DFT results

trigonal Ca7Cd2Se3S6 (P-3m1, trigonal) was studied in HSE06, where its theoretical lowest direct bandgap equals 2.30 eV. triclinic TaSbO4F2 (P-1, triclinic) was studied in HSE06, where its theoretical lowest direct bandgap equals 5.20 eV. CuAlI4 (I-4) was studied in HSE06, where its theoretical lowest direct bandgap equals 4.03 eV, its theoretical electronic band gap Eg with SOC included equals 3.80 eV, its crystal density equals 4.02 g/cm^3 and its energy relative to the most stable decomposition products equals -27 meV/atom. Within HSE06, orthorhombic BaThO3 (Pnma, orthorhombic) is found to have a theoretical lowest direct bandgap of 5.54 eV and a theoretical electronic band gap Eg with SOC included of 5.05 eV. orthorhombic NaAlZr2N4 (Cmcm, orthorhombic) was studied in HSE06, where its theoretical lowest direct bandgap equals 2.24 eV and its theoretical electronic band gap Eg with SOC included equals 2.01 eV. trigonal Ba3PdNb2O9 (P-3m1, trigonal) was studied in HSE06, where its theoretical lowest direct bandgap equals 3.17 eV. trigonal TeSe2 (P-3m1, trigonal) was studied in HSE06, where its theoretical lowest direct bandgap equals 0.33 eV. Within HSE06, GaAlSb2 (P-4m2) is found to have a theoretical lowest direct bandgap of 1.26 eV and a theoretical electronic band gap Eg with SOC included of 0.87 eV. Within r2SCAN, monoclinic KSr3SbO6 (C2/c, monoclinic) is found to have a theoretical lowest direct bandgap of 3.56 eV. Within HSE06, trigonal Ca4Ta2O9 (P-3c1, trigonal) is found to have a theoretical lowest direct bandgap of 6.28 eV. cubic SnO (P213, cubic) was studied in HSE06, where its theoretical lowest direct bandgap equals 2.90 eV. Measurements on SnO (P4/nmm) find a smallest direct gap of 2.27 eV. hexagonal AlO(OH) (P63mc, hexagonal) was studied in HSE06, where its theoretical lowest direct bandgap equals 8.05 eV. Within HSEsol, rhombohedral NaCuTa2S4 (R3m, rhombohedral) is found to have a theoretical lowest direct bandgap of 1.16 eV, a theoretical electronic band gap Eg with SOC included of 0.46 eV, a crystal density of 7.25 g/cm^3 and an energy relative to the most stable decomposition products of 31 meV/atom. Within HSE06, orthorhombic MgCoGaO4 (Imma, orthorhombic) is found to have a theoretical lowest direct bandgap of 4.22 eV. Within r2SCAN, trigonal Sr3Al2O3(BO3)2 (P-3m1, trigonal) is found to have a theoretical lowest direct bandgap of 3.82 eV. tetragonal BiSbO3 (P4/nmm, tetragonal) was studied in r2SCAN+D4, where its theoretical lowest direct bandgap equals 1.27 eV. cubic Sr3Al2Mo3O6N6 (Ia-3, cubic) was studied in HSE06, where its theoretical lowest direct bandgap equals 3.34 eV and its theoretical electronic band gap Eg with SOC included equals 3.28 eV. Ga2Al4O9 (P-3c1) was studied in HSE06, where its theoretical lowest direct bandgap equals 6.68 eV. cubic KPO3 (P213, cubic) was studied in HSE06, where its theoretical lowest direct bandgap equals 6.96 eV. orthorhombic Ba4Al6O12(O2) (Cmc21, orthorhombic) was studied in HSE06, where its theoretical lowest direct bandgap equals 3.19 eV. monoclinic LiH2PO4 (C2, monoclinic) was studied in HSE06, where its theoretical lowest direct bandgap equals 8.44 eV. Within HSE06, rhombohedral Ca2AsI (R-3m, rhombohedral) is found to have a theoretical lowest direct bandgap of 2.56 eV. Within HSE06, orthorhombic NaZn3GaS5 (P212121, orthorhombic) is found to have a theoretical lowest direct bandgap of 3.39 eV. monoclinic Ag2CdTiO4 (P2/c, monoclinic) was studied in HSE06, where its theoretical lowest direct bandgap equals 2.87 eV, its theoretical electronic band gap Eg with SOC included equals 2.60 eV, its crystal density equals 6.56 g/cm^3 and its energy relative to the most stable decomposition products equals 27 meV/atom. Within HSE06, orthorhombic RbLiO (Pnma, orthorhombic) is found to have a theoretical lowest direct bandgap of 3.84 eV, a theoretical electronic band gap Eg with SOC included of 3.79 eV, a crystal density of 3.52 g/cm^3 and an energy relative to the most stable decomposition products of -5 meV/atom. Within HSE06, triclinic (NH4)3RbSn4Cl12 (P1, triclinic) is found to have a theoretical lowest direct bandgap of 4.29 eV and a theoretical electronic band gap Eg with SOC included of 4.16 eV. Within r2SCAN, tetragonal RhTaO4 (I41md, tetragonal) is found to have a theoretical lowest direct bandgap of 1.35 eV. rhombohedral K2O (R-3m, rhombohedral) was studied in HSE06+D3, where its theoretical lowest direct bandgap equals 2.11 eV, its crystal density equals 2.02 g/cm^3 and its energy relative to the most stable decomposition products equals 165 meV/atom. In the lab, K2O (CaF2 type, Fm-3m) shows a density of 2.32 g/cm³. cubic Bi2O3 (I213, cubic) was studied in HSE06, where its theoretical lowest direct bandgap equals 3.36 eV, its theoretical electronic band gap Eg with SOC included equals 2.75 eV, its crystal density equals 8.46 g/cm^3 and its energy relative to the most stable decomposition products equals 97 meV/atom. Experiment gives Bi2O3 (phase not stated) a band gap of 2.8 eV (n-type electrode). Experiment gives Bi2O3 (α, P21/c) a density of 9.2 g/cm³ (directly measured density). Experiment gives Bi2O3 (β, tetragonal, P-421c) a band gap of 2.58 eV. Within HSE06, rhombohedral KScTeSe (R3m, rhombohedral) is found to have a theoretical lowest direct bandgap of 2.37 eV and a theoretical electronic band gap Eg with SOC included of 1.37 eV. Within HSE06, monoclinic LaLuO3 (Cm, monoclinic) is found to have a theoretical lowest direct bandgap of 4.96 eV. Experiment gives LaLuO3 (perovskite, Pnma) an optical gap of 5.6 eV. orthorhombic KSr2Y2Ge2O8(AsO4) (Ibca, orthorhombic) was studied in HSE06, where its theoretical lowest direct bandgap equals 4.66 eV, its theoretical electronic band gap Eg with SOC included equals 4.66 eV, its crystal density equals 4.68 g/cm^3 and its energy relative to the most stable decomposition products equals 37 meV/atom.